DFT results

Q: What does the study of a defect in DD-RSH-CAM (with r2SCAN's lattice and size correction) give for the point defect Hᵢ in Zn₄Se₃S (P4̄3m, cubic)?
A: The defect acceptor level above the VBM (DD-RSH-CAM) is 2.25 eV, the DD-RSH-CAM depth of the defect's deepest level from the nearer band edge is 0.96 eV, the depth of the hydrogen interstitial donor level below the conduction band edge, from DD-RSH-CAM is 0.96 eV and the formation energy of interstitial H⁺ with the Fermi level at the valence band maximum (DD-RSH-CAM, H₂ gas reference) is 0.17 eV.

Q: What does a hydrogen-like model (on r2SCAN+rVV10's band mass) give for the point defect V_Sr in antiperovskite Sr₃GeO (Pnma, orthorhombic) (remark: a hydrogen-like estimate)?
A: The defect acceptor level above the VBM (DD-RSH-CAM) is 0.00 eV and the DD-RSH-CAM depth of the defect's deepest level from the nearer band edge is 0.02 eV.

Task: estimate the the study of a defect in DD-RSH-CAM (with r2SCAN+rVV10's lattice and size correction) result for interstitial H in SO2 (Aea2).
Answer: defect acceptor level above the VBM (DD-RSH-CAM) 6.02 eV, DD-RSH-CAM depth of the defect's deepest level from the nearer band edge 3.28 eV, depth of the hydrogen interstitial donor level below the conduction band edge, from DD-RSH-CAM 3.28 eV and formation energy of interstitial H⁺ with the Fermi level at the valence band maximum (DD-RSH-CAM, H₂ gas reference) -3.08 eV

Q: What does the study of a defect in DD-RSH-CAM (with r2SCAN+rVV10's lattice and size correction) give for the point defect V_Cl in orthorhombic perovskite SrCsCl₃?
A: The defect acceptor level above the VBM (DD-RSH-CAM) is 7.80 eV, the DD-RSH-CAM depth of the defect's deepest level from the nearer band edge is 2.30 eV and the EC − ED of the anion vacancy (DD-RSH-CAM) is 2.30 eV.

Q: What does a hydrogen-like model (on r2SCAN+rVV10's band mass) give for Se on Ge's site in Ge8Te7Se (R3m) (remark: a hydrogen-like estimate)?
A: The defect acceptor level above the VBM (DD-RSH-CAM) is 0.00 eV and the DD-RSH-CAM depth of the defect's deepest level from the nearer band edge is 0.00 eV.

Task: estimate the the study of a defect in DD-RSH-CAM (on r2SCAN+rVV10's structures) result for the point defect Hᵢ in Li₂KPS₄ (I4̄2m, tetragonal).
Answer: defect acceptor level above the VBM (DD-RSH-CAM) 3.22 eV, DD-RSH-CAM depth of the defect's deepest level from the nearer band edge 1.33 eV and depth of the hydrogen interstitial donor level below the conduction band edge, from DD-RSH-CAM 1.33 eV

Task: estimate the the study of a defect in DD-RSH-CAM (with r2SCAN's lattice and size correction) result for the point defect V_P in SnZn₂GeP₄ (I4̄, tetragonal).
Answer: defect acceptor level above the VBM (DD-RSH-CAM) 0.99 eV, DD-RSH-CAM depth of the deepest anion vacancy defect level, measured from the nearer of the VBM and CBM 0.99 eV and DD-RSH-CAM donor ionization energy 1.45 eV

Task: estimate the the study of a defect in DD-RSH-CAM (with r2SCAN+rVV10's lattice and size correction) result for the point defect Hᵢ in ZnCd₂Se₃ (Imm2, orthorhombic).
Answer: defect acceptor level above the VBM (DD-RSH-CAM) 1.98 eV, DD-RSH-CAM depth of the defect's deepest level from the nearer band edge 0.26 eV, depth of the hydrogen interstitial donor level below the conduction band edge, from DD-RSH-CAM 0.26 eV and formation energy of interstitial H⁺ with the Fermi level at the valence band maximum (DD-RSH-CAM, H₂ gas reference) 0.37 eV